With r²SCAN+rVV10, we obtain for O6Pb2TiZr [Cm] a formation energy per atom of -2.67 eV atom⁻¹.